First-principles data

Task: estimate the r2SCAN, initial state alone result for HgBe4Te5 (space group I-4) (element: Te).
Answer: average Te 3d5/2 binding energy in the initial-state approximation 571.33 eV and initial-state ΔE_B of Te 3d5/2 (max − min over sites) 0.02 eV